Calculated properties

orthorhombic BiAgOTe (Cmme, no. 67), at 1.5 GPa
functional: hybrid DFT (HSE06)
computed electronic band gap: 0.77 eV

tetragonal ZnCuIr2 (P4mm, no. 99)
functional: DFT-PBEsol
remark: without LO-TO splitting
highest Γ-point phonon frequency: 229 cm-1

monoclinic Mg3BeTe4 (Cm, no. 8)
functional: DFT (r2SCAN)
remark: without LO-TO splitting
highest Γ-point phonon frequency: 426 cm-1

tetragonal Al5PtCu4 (P4/mmm, no. 123)
functional: hybrid DFT (HSE06)
density of electronic states g(E) within roughly 0.2 eV on either side of the Fermi level: 0.198 states/eV per atom

trigonal ordered Sc0.5In0.25Al0.25N (P3m1, no. 156), at 4 GPa
functional: DFT (r2SCAN)
remark: doubtful: the cell's symmetry or starting geometry may have kept it from a lower structure
lattice parameter a: 3.434 Å
lattice parameter c: 10.46 Å
density: 4.471 g/cm³
average distance from each atom to its closest neighbor: 2.012 Å
min. In–1NN distance: 2.104 Å
maximum first-shell bond length around indium: 2.186 Å

tetragonal ZnSeO4 (zinc selenate) (I4_1/a, no. 88)
functional: rVV10
computed minimum vertical band gap: 2.119 eV

HfNi5 (Cmmm)
functional: TASK
computed electronic band gap: 0.00 eV

YTaB4 (P6/mmm)
functional: LDA (VWN)+SOC
density of electronic states g(E) within roughly 0.2 eV on either side of the Fermi level: 0.149 states/eV per atom

rhombohedral SnRbSb (R3m, no. 160)
functional: MVS
average electron effective mass: 0.31 m_0

tetragonal CdBeSi2As4 (I-4, no. 82)
functional: DFT-PBEsol
remark: without LO-TO splitting
highest Γ-point phonon frequency: 479 cm-1

monoclinic ordered SnS0.25Se0.5Te0.25 (C2/m, no. 12)
functional: DFT (r2SCAN)
remark: without LO-TO splitting
highest Γ-point phonon frequency: 166 cm-1

orthorhombic Al2W (Cmcm, no. 63), at 3 GPa
functional: DFT (r2SCAN)
lowest zone-centre optic mode frequency (negative when imaginary): 132.1 cm-1

cubic IrGe (P2_13, no. 198)
functional: rMS-RPBEl
density of electronic states g(E) within roughly 0.2 eV on either side of the Fermi level: 0.168 states/eV per atom

monoclinic PbGa2HgBr4 (C2/m, no. 12)
functional: optB88-vdW
harmonic average of the effective mass of holes over crystal directions: 0.567 m_0

orthorhombic Ru2Mn2YLaP4 (C222, no. 21)
functional: MS0
volume per atom: 15.7 A^3/atom

Sc2CuO4 (P4/ncc)
functional: SevenNet-0 (machine-learned potential)
remark: not the ground state
G_VRH: 65.90 GPa
polycrystalline Young's modulus (Hill): 170.4 GPa
C11: 200.0 GPa
C12: 110.4 GPa
C13: 85.52 GPa
C33: 277.7 GPa